{"compound": "Li2B2Se3S", "space_group": "C2, monoclinic", "method": "r2SCAN+D3(BJ)", "computed band-gap energy [eV]": 2.46}
{"compound": "SrAu2Zn2(100) slab", "space_group": "P4/nmm, tetragonal", "system": "9.0 Å film", "method": "GAM", "computed band-gap energy [eV]": 0.00}
{"compound": "Mg6IrPd2(10-10) slab", "space_group": "P-3m1, trigonal", "system": "7.9 Å film", "method": "optB86b-vdW", "computed band-gap energy [eV]": 0.00}
{"compound": "Ga2PAs", "system": "thin (010)-oriented layer, about 14 Å thick ({11-20} on the underlying hexagonal axes), with Sb for the outermost As", "method": "DFT-PBEsol", "computed band-gap energy [eV]": 0.55}
{"compound": "CdZn2S3", "space_group": "Cmc2_1, orthorhombic", "method": "MS1", "computed band-gap energy [eV]": 2.22}
{"compound": "SrNi2Si2", "space_group": "I4/mmm", "system": "(101) surface, 3.7 Å film", "method": "DFT-r2SCAN", "computed band-gap energy [eV]": 0.00}
{"compound": "Ti4MoBi(010) slab", "space_group": "C2/m, monoclinic", "system": "3.4 Å film", "method": "r2SCAN+SOC", "computed band-gap energy [eV]": 0.00}
{"compound": "Ga2GeO5(010) slab", "space_group": "Cmcm, orthorhombic", "system": "9.8 Å film", "method": "HISS", "computed band-gap energy [eV]": 5.09}
{"compound": "CuZnP2O7", "space_group": "C2/c, monoclinic", "method": "B1WC", "computed band-gap energy [eV]": 2.71}
{"compound": "Mg2ZnSi", "space_group": "Amm2", "system": "(010) surface, 7.8 Å film", "method": "HISS", "computed band-gap energy [eV]": 0.00}
{"compound": "In2Sb2Ga2Te9", "space_group": "C2/m, monoclinic", "method": "rev-vdW-DF2", "computed band-gap energy [eV]": 0.00}
{"compound": "Rb3CrH6(110) slab", "space_group": "Fm-3m, cubic", "system": "12.3 Å film", "method": "DFT-PBEsol", "computed band-gap energy [eV]": 1.56}
{"compound": "Mg2SeTe", "space_group": "P4/mmm", "system": "(110) surface, 14.3 Å film", "method": "HSEsol", "computed band-gap energy [eV]": 1.72}
{"compound": "HfGeTe", "system": "(100) film, about 10 Å thick, with Sn for the outermost Ge", "method": "DFT-HSE06", "computed band-gap energy [eV]": 0.00}
{"compound": "Sc2InN", "space_group": "Cmcm", "system": "(001) surface, 4.5 Å film", "method": "DFT-r2SCAN", "computed band-gap energy [eV]": 0.00}
{"compound": "Sc6Se2Te3S", "space_group": "C2, monoclinic", "method": "DFT-HSE06", "computed band-gap energy [eV]": 0.23}